Calculated properties

With r²SCAN, we obtain for the Ga-Ga pair (Ga_Si–Ga_Si) in Si (silicon) (μ_tot(q = 0) = 0 μB, μ_tot(q = -1) = 1 μB) (remark: such energies were too low in their lab check) a vertical photoluminescence energy for electron capture at charge 0 of 0.28 eV, a vertical defect-to-conduction-band transition energy, initial charge -1 of 0.63 eV, an Eem for hole capture at q = -1 (vertical, if radiative) of 0.14 eV and an E_abs for hole photoemission to the valence band from q = 0 (vertical) of 0.50 eV.
With binary-encounter-Bethe (BEB) theory on G0W0 levels//ωB97X-D3(BJ), we obtain for gaseous Y(OMe)2 (name: dimethoxoyttrium) (remark: not checked against measurements) a 8 eV total electron ionisation (EI) cross-section of 1.10 Å², a 10 eV total electron ionisation (EI) cross-section of 1.83 Å², a 12 eV total electron ionisation (EI) cross-section of 2.98 Å², a 15 eV total electron ionisation (EI) cross-section of 4.57 Å², a 20 eV total electron ionisation (EI) cross-section of 7.67 Å² and a 30 eV total electron ionisation (EI) cross-section of 11.6 Å².
Calculations on bulk diffusion of H in fcc Ir with RPBE (remark: the same calculation in r2SCAN missed its lab check) yield a migration barrier of interstitial H of 0.31 eV.
Calculations on an adsorbed iron cluster of 4 atoms on clean ZrN(100) (no chemical reaction with the support) with r2SCAN+rVV10 (remark: this method missed its lab check; its magnetic state differs between methods) yield an energy of the heaped or upright form relative to the flat-lying form of 0.84 eV.
With DD-r2SCAN, we obtain for the Ga-Nb pair (Ga_Zr–Nb_Zr) in monoclinic zirconia (P2_1/c, No. 14) (ground-state configuration in each charge state) (remark: the pair may not be bound; the supercell may bias an open shell's anisotropy; not checked against measurements) a biaxial strain coefficient of the formation energy ((001) plane, tensile strain positive) in charge state -2, Fermi energy at the valence-band maximum of 40 meV/% and a dE_f/dε (uniaxial stress ∥ [100], tensile ε > 0, q = -2, EF = E_VBM) of -78 meV/%.
With RPBE-D3//r2SCAN+rVV10, we obtain for BF3 adsorbed on bare In0.5Ga0.5As(110) (coverage 0.69 per nm², intact) (remark: the same calculation in r2SCAN+rVV10 missed its lab check; the alloy is an ordered stand-in) an adsorption energy, defined as E(adsorbate/surface) − E(surface) − E(free adsorbate) of -0.38 eV.
Calculations on interstitial Au in B4C (Cm) with r²SCAN (remark: this charge state isn't settled) yield a Q_Bader(Au), q = +2 of -0.16 e, a Q_Bader(Au), q = +1 of -0.16 e, a Q_Bader(Au), q = -2 of -0.66 e and a Q_Bader(Au), q = -3 of -0.66 e.
Calculations on the surface reaction ZrHBr3* → ZrBr3* + H* on aluminum-terminated D023-ZrAl3(110) with harmonic transition-state theory on rev-vdW-DF2 (remark: this method missed its lab check on barriers) yield a log10 of the forward rate constant in s⁻¹ at 200 °C of 6.7, a log10 of the forward rate constant in s⁻¹ at 300 °C of 7.9, a log10 of the forward rate constant in s⁻¹ at 400 °C of 8.8 and a log₁₀(k_−1/s⁻¹), reverse step, per site with θ = 1 for each reacting adsorbate, T = 300 °C of 11.9.
With rev-vdW-DF2, we obtain for diffusion of the interstitial O along the coincidence interface of Al-terminated θ-CuAl2(001) with two sheets of graphene (coincidence lattice of 3:20 surface meshes, azimuthal rotation 15°, graphene strained by 3.5% and -0.4%) (remark: the same calculation in r2SCAN missed its lab check; an idealized interface) a ΔE_seg (reference: same defect in bulk CuAl2, negative = segregation favored) of -0.41 eV.
Calculations on a C atom (in C12H33HfN4; bonded to 2 H, N and C; C-N 1.48 Å, C-C 1.51 Å) of reacted Hf(NEtMe)4 (turned into C12H33HfN4 (with H from the slab, on O)) on amorphous HfO2 with a surface OH density of 6.7 nm⁻² (0.42 nm⁻² coverage) with r2SCAN+rVV10 (remark: one small patch, and a learned potential made the glass; other products may be lower) yield a C-H bond length (min) of 1.09 Å, a largest bond length d(C–H) of 1.10 Å and a height above the topmost non-hydrogen atom of the adsorbate-free surface of 1.2 Å.
With HSE06 on r2SCAN geometries, we obtain for substitutional Be on the Si site at the C core of the basal 30° Shockley partial dislocation in SiC (silicon carbide) (P6_3mc, No. 186) (4H polytype, Burgers vector 1/3⟨1-100⟩, line along ⟨11-20⟩, glide plane (0001), core structure: glide set, with its core atoms paired along the line, one defect per 12.3 Å of line) (remark: the same calculation in r2SCAN missed its lab check in Si) a binding energy to the dislocation (positive = attractive) at a Fermi level 0.46 eV above the VBM of 1.58 eV and a binding energy to the dislocation (positive = attractive) at a Fermi level 2.39 eV above the VBM of 0.14 eV.
With LDA + Landauer transport, we obtain for Mn at the Σ19 (331)[1-10] symmetric tilt grain boundary in fcc Cu (substituting for Cu, 0.9 solute atoms per nm²) (remark: the same calculation in r2SCAN missed its lab check on pure metals' clean boundaries; the functionals differ widely on the added resistance; what a magnetic solute adds depends strongly on the functional; may not be converged) an additional specific resistance due to the solute of 0.041 fΩ m², a RA product of 0.287 fΩ m², a mean probability of electron backscattering at the interface of 25.0 % and a Landauer–Büttiker conductance per unit area of 0.8694 ×10¹⁵ S/m².
With rev-vdW-DF2, we obtain for 6-layer MoS2 in the AbA/BcB/AbA/BcB/CaC/BcB stacking order (registry given bottom first, anions in caps) (remark: not checked against measurements) an a (fixed at the monolayer value) of 3.163 Å, a ΔV (top vacuum − bottom vacuum) of -63.5 mV and an out-of-plane 2D polarization (positive upward) of -0.562 pC/m.
With r²SCAN, we obtain for a V_Si–H complex near the interface of HfO2 on Si(001) (3.1 Å inside the Si from interface 1, where its top (001) surface meets HfO2) (remark: one site in one model; shallow levels aren't counted; the passivant doesn't stay bonded at the defect; includes a wider rearrangement of the stack; its rebonding leaves an atom further out short of a bond; the defect moves or rebonds away from this site; its depth differs with its charge) a stable charge state at the Si VBM of 3 e and a stable charge q with the Fermi energy at the bottom of the Si conduction band of -1 e.
Calculations on the Mg-O pair (Mg_B–O_N) in h-boron nitride (P6_3/mmc, No. 194) (measured cell parameters, net charge -1, electron spin 1/2, defect symmetry close to Cs) with DD-PBE0 on HSE06 geometries yield a total boron spin population of 0.61 electrons, a total magnesium spin population of 0.17 electrons, a total nitrogen spin population of 0.18 electrons and a total oxygen spin population of 0.04 electrons.
With rev-vdW-DF2, we obtain for CH3CHOH adsorbed on Ru(0001) with a precoverage of 5.9 CH3 nm⁻² (supercell area of 1.02 nm²) a total net Bader charge summed over the adsorbate atoms of -0.27 e, a ΔWF on adsorption of 0.01 eV and a highest harmonic vibrational frequency of the adsorbate of 3521 1/cm.
Calculations on an O atom (neighbours In at 2.03 Å (which has 4 O), In at 2.13 Å (6 O), In at 2.15 Å (5 O)) in In2O3 with an amorphous structure (no defects, quench #7, broadening = 1 eV, energy calibrated to expt. ZnO peak) with LAK with a full core hole on r2SCAN geometries (remark: not checked against measurements; a learned potential made the glass) yield an O K-edge absorption cross section at the 1st of 3 peaks of 0.96 Mb, an O K-edge absorption cross section at the 2nd of 3 peaks of 0.64 Mb and an O K-edge NEXAFS cross section at the 3rd of 3 maxima of 0.39 Mb.
With rev-vdW-DF2 on r2SCAN+rVV10 geometries, we obtain for the reaction In-O + H2 → In-H + H-O of one molecule with one In-O bond in amorphous InGaZnO4 (at one 2.09 Å bond picked for a low transition state, with the attacked In bonded to 5 O, and the leaving O to 1 Zn and 2 In at angles of 93° and 132° to the bond) (remark: the same calculation in r2SCAN+rVV10 missed its lab check on reaction energies; a learned potential made the glass; other bonds change too; the search is unsure in glasses with a metal; reducing the cations instead may be far more favourable; includes a lasting rearrangement of the glass) a ΔE_rxn (vs. free molecule + empty glass, negative = favourable) of 0.26 eV.
With r2SCAN+rVV10 on r2SCAN geometries, we obtain for an extra Ir atom in phosphosilicate glass with one P to eight Si (mean over cells' lowest sites) (remark: not checked against measurements; the glass is a bond-switching model) a (2+/+) level relative to the valence band maximum of 1.37 eV, a (+/0) level relative to the valence band maximum of 1.86 eV and a (0/-) level relative to the valence band maximum of 4.18 eV.
Calculations on the ligand redistribution PtCl2(CO)2(g) + Ga(CH3)3(g) → Pt(CH3)Cl(CO)2(g) + Ga(CH3)2Cl(g) with PW6B95-D3(BJ)//ωB97X-D3(BJ) (remark: not checked against measurements) yield a molar reaction enthalpy ΔrH at T = 298 K of -86.4 kJ mol⁻¹.
With transition-state theory on RPBE with r2SCAN+rVV10's prefactor, we obtain for an individual Zn atom on an uncovered NiAl(110) substrate (remark: the same calculation in r2SCAN+rVV10 missed its lab check on barriers) a single-path hopping rate in the second most favorable direction at 25 °C of 960000 s⁻¹, a single-path hopping rate in the second most favorable direction at 100 °C of 1.9e+07 s⁻¹, a single-path hopping rate in the second most favorable direction at 250 °C of 5.8e+08 s⁻¹ and a single-path hopping rate in the second most favorable direction at 400 °C of 3.8e+09 s⁻¹.
Calculations on the gas-phase dissociative electron attachment e⁻ + GaMe2(NEtMe) → GaMe2 + NEtMe⁻ with CCSD(T)//ωB97X-D3(BJ) (remark: not checked against measurements) yield a 0 K thermochemical threshold energy of 2.93 eV.
With r2SCAN ΔSCF on r2SCAN+rVV10 geometries, we obtain for a surface Mg atom (bonded to 5 O; 2.2 Å below the adsorbate-free surface's top heavy atom) beside intact adsorbed SiHCl3 on bare MgO(100) (coverage 0.71 per nm²) (remark: its lab check passed, but had no case like this; its calibration, in a metal, may not carry over; a bond of the surface opens) a Mg 2p3/2 core ionization energy (relative to the vacuum level of the surface with no adsorbate, calibrated using one experimental peak) of 53.62 eV.
Calculations on an In atom (bonded to 5 O; 3.88 Å from the defect) at an O vacancy holding one H (charge -1; as H on metal; the missing O was bonded to 1 In, 1 Ga and 1 Zn; nearest metals Ga at 1.7 Å, In at 2.2 Å, Zn at 2.4 Å, Zn at 3.1 Å and Zn at 3.2 Å) in amorphous In-Ga-Zn-O (In:Ga:Zn = 1:1:2) with r²SCAN (remark: not checked against measurements; a learned potential made the glass; it may ionize in a larger cell; metals trap two of the electrons, and in HSE06 such forms are almost never as stable as charge +1; without the cell's charged background, about 0.2 eV higher per unit of positive charge; with the core hole its sign may differ) yield an In 1s binding energy shift in the initial-state approximation, relative to the In mean in the pristine film of 0.26 eV and an initial-state chemical shift of the In 1s XPS binding energy from the same atom's defect-free value of 0.16 eV.
Calculations on an O atom (in OH; bonded to H, and to Ti of the surface) of the adsorbed product of the step H2O → OH* + H* (H2O dissociates at a bond to H) on clean rutile TiO2(110) surface (0.87 nm⁻² coverage) with PBEsol ΔSCF on r2SCAN+rVV10 geometries (remark: not checked against measurements; the product may have lower forms) yield a ΔEB(O 1s) relative to O bound to 2 H in H2O(g) of -2.86 eV.
Calculations on the transition state of the gas-phase protolysis Ni(dmap)2 + CH3OH → Ni(CH3O)(dmap) + Hdmap (singlet path; Hdmap: 1-dimethylamino-2-propanol, dmap: 1-dimethylamino-2-propoxide) with ωB97X-V (remark: spin-contaminated) yield a H-O distance (forming bond) of 1.14 Å and a H–O Mayer bond order (forming bond) of 0.58.
Calculations on gaseous InC13H27O2 in the saturated vapor over solid In2(C5H9O2)2(C4H9)4 (C5H9O2 has SMILES [O-]CC1CCCO1, C4H9 has SMILES [CH2-]C(C)C) (hypothetical molecular crystal isostructural with the Al analogue, space group P-1, 1 f.u. per primitive cell) with r2SCAN+rVV10//rev-vdW-DF2 (remark: the same calculation in rev-vdW-DF2 missed its lab check on differences between like compounds; melting and decomposition are ignored) yield a mole fraction in the saturated vapor at a total pressure of 1 Torr of 0.0081.
Calculations on the AlI3/RhAl(110) adsorption system (Al/Rh-terminated, 15.8 Al/nm² preadsorbed) (supercell area of 1.01 nm²) with optB88-vdW//rev-vdW-DF2 (remark: the same calculation in rev-vdW-DF2 missed its lab check on clean surfaces; the surface itself rearranges; an adsorbed state may be short-lived; it may split as it lands; the clean surface was searched harder than the layer) yield a change in adsorption energy relative to the clean surface (positive = weaker binding) of 0.42 eV.
Calculations on substitutional Co on the Ga site in β-gallium oxide (C2/m, No. 12) (on Ga bonded to 6 O at 2.00 Å on average, magnetization 2 μB per cell at charge 0 and 3 μB per cell at charge -1, not the lowest-energy form at charge 0) with HISS (remark: a lower electronic state was found; the host also self-traps holes; such barriers missed their lab check, and real ones can be far lower) yield a Marcus barrier for valence-band hole capture by the -1 charge state of 0.24 eV.
Calculations on diffusion of the Si self-interstitial along the coincidence interface of tetragonal WSi2(110) with N-terminated TiN(111) (coincidence-site match of 4:9 surface cells, θ = 0.2°, TiN strain 1.2%, 0.4%) with r²SCAN (remark: this method missed its lab check; an idealized interface) yield a migration barrier in the easiest direction minus the bulk's, plus the segregation energy of -5.09 eV.
Calculations on interstitial Ge in amorphous TiB2 (optimized from starting points in the largest free-volume pockets, avg. over sites) with RPBE on r2SCAN geometries (remark: not checked against measurements; a learned potential made the glass; the glass settled further at some sites; an estimate, as the glass settled further at some sites) yield a solution energy with bulk germanium as the reference state of 1.04 eV.
With optB88-vdW//rev-vdW-DF2, we obtain for H2O(ads) → OH(ads) + H(ads) on Me-amd-precovered (2.5 nm⁻²) Rh(111) (1.57 nm² cell, Me-amd: N,N'-dimethylacetamidinate) (remark: the same calculation in rev-vdW-DF2 missed its lab check on clean surfaces' barriers; it binds differently on the clean surface; the clean surface's cell may differ in width) a transition-state destabilization relative to the clean surface, both energies referenced to the gas (positive = less stable) of -0.14 eV.